Computed values

ordered LiAlSe1.5S0.5 in C2, monoclinic
functional: revTPSS
remark: doubtful
hole effective mass m_h* harmonically averaged over directions: 0.639 m_e

AuCu5Zn2 in Pbam
functional: rMS-RPBEl
N(E) within ~0.4 eV of E_F: 0.288 states/eV per atom

Ti4CoAg in P4/mmm, tetragonal
functional: EAM (force field)
frequency of the lowest Γ-point optical mode (negative values denote imaginary frequencies): 77.70 cm⁻¹

Co3PtNi2 in I41/amd, (001) surface, 21.0 Å film
functional: PBEsol
surface formation energy: 2.9 J/m^2

ordered VW0.5Mo0.5Si4 in P2/m, monoclinic, gallium incorporated on the silicon sublattice (Ga_Si) (next to 1 Mo, 5 Si, 2 V and 2 W), sublattice concentration 1/16
functional: PBEsol
substitution energy: 0.9 eV

Ir3Co4Pt in P4mm, (110) surface, 9.3 Å film
functional: PBEsol
total magnetic moment per atom: 0.8 μ_B/atom

CdSiP2 in I-42d, tetragonal, molybdenum incorporated on the cadmium sublattice (Mo_Cd), sublattice concentration 1/10
functional: HSE06
theoretical maximum bandgap in the neighbourhood of the Fermi energy: 1.338 eV
theoretical energy gap between occupied and unoccupied states: 1.338 eV
lab value: undoped CdSiP2 (chalcopyrite, I-42d): band gap 2.1 eV (300 K)

In2MnTeO8 in Cmmm, orthorhombic
functional: PBEsol
remark: without LO-TO splitting
maximum zone-center phonon frequency (no LO-TO splitting): 742 cm⁻¹

Hf2CrN3 in P-3m1, trigonal
functional: r2SCAN+rVV10
N(E) within ~0.4 eV of E_F: 0.276 states/eV per atom
DOS spin polarization near E_F: -21.56 %
maximum spin magnetic moment on a single atom: 2.218 Bohr magnetons

purple plague (AuAl2) in Fm-3m, cubic, (311) surface, t_film = 16.3 Å
functional: PBEsol
N(E) within ~0.2 eV of E_F: 0.409 states/eV per atom

Zn5SeTe4 in I-4m2, (100) surface, 8.5 Å film
functional: r2SCAN
ionization energy: 5.5 eV

YLuCl3F3 in Fmm2, orthorhombic
functional: r2SCAN
V/N: 27 Å^3/atom